DFT results

[PBE+D3(BJ)] ordered WS1.5Te0.5 (P3m1): harmonic average of the effective mass of holes over crystal directions = 0.768 m_0
[r2SCAN] ordered Ba0.5Sr0.5ZrO3 (Fm-3m) (remark: doubtful): harmonic average of the effective mass of holes over crystal directions = 1.277 m_0
[LDA] Hf2TiSiO8 (I-4m2), +2% biaxial strain in the (001) plane, other dimensions held: harmonic average of the effective mass of holes over crystal directions = 3.402 m_0, strain energy per atom = 12.91 meV per atom, direction-averaged in-plane stress σip (positive for tension) = 9.178 GPa
[rSCAN] lanthanum tantalate (P-4m2): harmonic average of the effective mass of holes over crystal directions = 2.881 m_0
[r2SCAN] HfGe2SiO8 (Imm2), pressure: 4 GPa: harmonic average of the effective mass of holes over crystal directions = 1.492 m_0
[PBE] hexagonal germania, (10-10)-plane biaxial strain: +1% (remark: doubtful): harmonic average of the effective mass of holes over crystal directions = 5.069 m_0
[r2SCAN+D3(BJ)] ordered InSe0.25S0.75 (P-3m1), (0001)-plane biaxial strain: +1%: harmonic average of the effective mass of holes over crystal directions = 0.290 m_0, strain energy per atom = 1.536 meV per atom, direction-averaged in-plane stress σip (positive for tension) = 0.918 GPa
[r2SCAN] CdMnSe2 (Cm) (remark: doubtful): harmonic average of the effective mass of holes over crystal directions = 0.456 m_0
[PBEsol] maricite NaMnPO4 (Pnma), -1.5% biaxial strain in the (100) plane (remark: not the ground state; doubtful): harmonic average of the effective mass of holes over crystal directions = 4.386 m_0
[GFN1-xTB (tight binding)] ordered Ge0.7Si0.3 (R3m), +1.6% biaxial (10-10) strain at constant perpendicular cell length (remark: doubtful: the gap is so narrow that the bands may be inverted): harmonic average of the effective mass of holes over crystal directions = 0.079 m_0
[GFN1-xTB (tight binding)] ZrSi4C5 (R3m): harmonic average of the effective mass of holes over crystal directions = 1.310 m_0
[PBE+D3(BJ)] ordered SnS1.5Se0.5 (P3m1), -3.6% biaxial (0001) strain at constant perpendicular cell length (remark: doubtful: the gap is so narrow that the bands may be inverted): harmonic average of the effective mass of holes over crystal directions = 0.452 m_0